| crystal | system | method | WBI(Zr–N_leaving) | IAO atomic charge at the Zr centre [e] | IAO charge on the leaving N [e] |
|---|---|---|---|---|---|
| the transition state in the aqueous cleavage of the Zr-N bond of Zr(OH)3-NHZr(OH)3 (a cluster model of the oxidised surface of a nitride of Zr) by OH⁻ | 3 further explicit waters, etchant at 1 mol/L, hydrolysis; at this point: Zr-N breaks | ωB97M-V/SMD//B3LYP-D4 | 0.05 | 1.74 | -1.00 |